Calculations on one CO molecule in GeSe2 (amorphous) (one amorphous cell, at the diffusion path's bottleneck, nearest atom 2.44 Å from its center in the gas-free matrix, minimum penetrant–matrix distance C–Se 2.56 Å) with PBE0-D3(BJ) on r²SCAN+rVV10 geometries (remark: not checked against measurements; a learned potential made the glass; a lower path may be missing) yield a percolation barrier for permeation through the glass, measured from the free gas of 0.79 eV.
With PBE0-D3(BJ) on r²SCAN+rVV10 geometries, we obtain for one triplet O2 molecule in Ga2O3 (amorphous) (one amorphous cell, at the diffusion path's bottleneck, nearest atom 2 Å from its center in the gas-free matrix, minimum penetrant–matrix distance O–Ga 2.14 Å) (remark: not checked against measurements; a learned potential made the glass; bonds of the glass change; the search can miss sites where the gas takes an electron or reacts; the gas only turns or shifts at the saddle; a lower path may be missing) a percolation barrier for permeation through the glass, measured from the free gas of 4.18 eV and an E_TS − E_min for diffusion (TS: highest point of the easiest path through the glass, min: lowest-energy site) of 3.29 eV.
With rev-vdW-DF2 on r²SCAN+rVV10 geometries, we obtain for one Kr atom in InGaZnO4 (amorphous) (one amorphous cell, at the diffusion path's bottleneck, nearest atom 1.62 Å from its center in the gas-free matrix, minimum penetrant–matrix distance Kr–Zn 2.59 Å) (remark: not checked against measurements; a learned potential made the glass; bonds of the glass change; a lower path may be missing) a percolation barrier for permeation through the glass, measured from the free gas of 4.68 eV and an E_TS − E_min for diffusion (TS: highest point of the easiest path through the glass, min: lowest-energy site) of 2.53 eV.
Calculations on one H2O molecule in TiSi2O6 (amorphous) (at one cell's bottleneck, in a ring of 1 Ti, 5 Si and 6 O atoms, centred 1.7 Å from the nearest atom of the undisturbed glass, closest contact H to O 1.68 Å) with PBE0-D3(BJ) on r²SCAN+rVV10 geometries (remark: not checked against measurements; a learned potential made the glass) yield a percolation barrier for permeation through the glass, measured from the free gas of 0.40 eV and an E_TS − E_min for diffusion (TS: highest point of the easiest path through the glass, min: lowest-energy site) of 1.05 eV.
Calculations on one triplet O2 molecule in amorphous SiO_x (x = 1.5) in a supercell of composition Si44O66 (at one cell's bottleneck, in a ring of 6 Si and 6 O atoms, centred 1.99 Å from the nearest atom of the undisturbed glass, closest contact O to O 2.37 Å) with PBE0-D3(BJ) on r²SCAN+rVV10 geometries (remark: not checked against measurements; the glass is a bond-switching model; the search can miss sites where the gas takes an electron or reacts) yield a percolation barrier for permeation through the glass, measured from the free gas of 1.33 eV and an E_TS − E_min for diffusion (TS: highest point of the easiest path through the glass, min: lowest-energy site) of 1.50 eV.
Calculations on one triplet O2 molecule in As2Se3 (amorphous) (one amorphous cell, at the diffusion path's bottleneck, nearest atom 1.95 Å from its center in the gas-free matrix, minimum penetrant–matrix distance O–As 2.74 Å) with PBE0-D3(BJ) on r²SCAN+rVV10 geometries (remark: not checked against measurements; a learned potential made the glass; the search can miss sites where the gas takes an electron or reacts; the top is approximate, as no saddle converged) yield a percolation barrier for permeation through the glass, measured from the free gas of 0.79 eV and an E_TS − E_min for diffusion (TS: highest point of the easiest path through the glass, min: lowest-energy site) of 0.88 eV.
Calculations on one Ar atom in amorphous Ta3N5 (at one cell's bottleneck, in a ring of 5 Ta and 5 N atoms, centred 1.58 Å from the nearest atom of the undisturbed glass, closest contact Ar to N 2.49 Å) with r²SCAN+rVV10 (remark: not checked against measurements; a learned potential made the glass; bonds of the glass change; a lower path may be missing) yield a percolation barrier for permeation through the glass, measured from the free gas of 6.58 eV, an E_TS − E_min for diffusion (TS: highest point of the easiest path through the glass, min: lowest-energy site) of 5.43 eV and a ZPE correction to the permeation barrier of 0.03 eV.
With r²SCAN on r²SCAN+rVV10 geometries, we obtain for one HCl molecule in bond-switch-generated a-SiO2 of normal density (at one cell's bottleneck, in a ring of 7 Si and 7 O atoms, centred 2.27 Å from the nearest atom of the undisturbed glass, closest contact H to O 1.92 Å) (remark: not checked against measurements; the glass is a bond-switching model; the top is approximate, as no saddle converged) a percolation barrier for permeation through the glass, measured from the free gas of 1.29 eV and an E_TS − E_min for diffusion (TS: highest point of the easiest path through the glass, min: lowest-energy site) of 1.40 eV.
With rev-vdW-DF2 on r²SCAN+rVV10 geometries, we obtain for one Ar atom in amorphous Sc2O3 (at one cell's bottleneck, centred 2.05 Å from the nearest atom of the undisturbed glass, closest contact Ar to O 2.46 Å) (remark: not checked against measurements; a learned potential made the glass; bonds of the glass change; the gas only turns or shifts at the saddle; a lower path may be missing) a percolation barrier for permeation through the glass, measured from the free gas of 4.64 eV and an E_TS − E_min for diffusion (TS: highest point of the easiest path through the glass, min: lowest-energy site) of 2.42 eV.
Calculations on one Ne atom in amorphous LaAlO3 (at one cell's bottleneck, in a ring of 2 Al, 2 La and 4 O atoms, centred 1.82 Å from the nearest atom of the undisturbed glass, closest contact Ne to O 2.22 Å) with r²SCAN+rVV10 (remark: not checked against measurements; a learned potential made the glass) yield a percolation barrier for permeation through the glass, measured from the free gas of 1.64 eV, an E_TS − E_min for diffusion (TS: highest point of the easiest path through the glass, min: lowest-energy site) of 1.52 eV and a ZPE correction to the permeation barrier of 0.04 eV.
Calculations on one Ne atom in ZrSiO4 (amorphous) (at one cell's bottleneck, in a ring of 2 Zr, 4 Si and 6 O atoms, centred 1.61 Å from the nearest atom of the undisturbed glass, closest contact Ne to O 2.32 Å) with r²SCAN on r²SCAN+rVV10 geometries (remark: not checked against measurements; a learned potential made the glass) yield a percolation barrier for permeation through the glass, measured from the free gas of 1.35 eV and an E_TS − E_min for diffusion (TS: highest point of the easiest path through the glass, min: lowest-energy site) of 1.40 eV.
Calculations on one Ne atom in amorphous MgSiO3 with r²SCAN on r²SCAN+rVV10 geometries (remark: not checked against measurements; a learned potential made the glass; in some cells counted from a lower form of the glass) yield a median of E_TS − E_gas for permeation over 5 cells (TS: highest point of the easiest path through the glass, gas: free-gas reference state) of 1.75 eV and an energy barrier for diffusion along the easiest path through the glass (highest point minus lowest-energy site, median of 5 supercells) of 1.54 eV.
Calculations on one Cl2 molecule in organosilicate glass (SiCOH) with one methyl group to each Si (modelled as Si22C22O33H66) (at one cell's bottleneck, centred 1.17 Å from the nearest atom of the undisturbed glass, closest contact Cl to H 2.51 Å) with r²SCAN+rVV10 (remark: not checked against measurements; the glass is a bond-switching model; for the intact gas, which may also react with the glass; one of the path's saddles is unconfirmed, so the barrier may be too low; the top is approximate, as no saddle converged) yield a percolation barrier for permeation through the glass, measured from the free gas of 0.35 eV, an E_TS − E_min for diffusion (TS: highest point of the easiest path through the glass, min: lowest-energy site) of 0.85 eV and a ZPE correction to the permeation barrier of 0.03 eV.
Calculations on one N2 molecule in WO3 (amorphous) (one amorphous cell, at the diffusion path's bottleneck, nearest atom 3.27 Å from its center in the gas-free matrix, minimum penetrant–matrix distance N–O 3.15 Å) with PBE0-D3(BJ) on r²SCAN+rVV10 geometries (remark: not checked against measurements; a learned potential made the glass; its cells are open ones, with large voids; the gas only turns or shifts at the saddle; a lower path may be missing; the top is approximate, as no saddle converged) yield a percolation barrier for permeation through the glass, measured from the free gas of -0.19 eV and an E_TS − E_min for diffusion (TS: highest point of the easiest path through the glass, min: lowest-energy site) of 0.12 eV.
With PBE0-D3(BJ) on r²SCAN+rVV10 geometries, we obtain for one N2 molecule in GeS2 (amorphous) (one amorphous cell, at the diffusion path's bottleneck, nearest atom 2.48 Å from its center in the gas-free matrix, minimum penetrant–matrix distance N–S 2.76 Å) (remark: not checked against measurements; a learned potential made the glass; one of the path's saddles is unconfirmed, so the barrier may be too low) a percolation barrier for permeation through the glass, measured from the free gas of 0.50 eV and an E_TS − E_min for diffusion (TS: highest point of the easiest path through the glass, min: lowest-energy site) of 0.72 eV.
Calculations on one Kr atom in Y2Si2O7 (amorphous) with PBE0-D3(BJ) on r²SCAN+rVV10 geometries (remark: not checked against measurements; a learned potential made the glass; in some cells a lower path may be missing, or counted from a lower form of the glass) yield a median of E_TS − E_gas for permeation over 5 cells (TS: highest point of the easiest path through the glass, gas: free-gas reference state) of 4.48 eV and an energy barrier for diffusion along the easiest path through the glass (highest point minus lowest-energy site, median of 5 supercells) of 3.32 eV.
With rev-vdW-DF2 on r²SCAN+rVV10 geometries, we obtain for one Xe atom in Si4O5N2 (amorphous) (at one cell's bottleneck, in a ring of 8 Si, 1 N and 7 O atoms, centred 1.84 Å from the nearest atom of the undisturbed glass, closest contact Xe to O 2.61 Å) (remark: not checked against measurements; a learned potential made the glass) a percolation barrier for permeation through the glass, measured from the free gas of 4.85 eV and an E_TS − E_min for diffusion (TS: highest point of the easiest path through the glass, min: lowest-energy site) of 4.47 eV.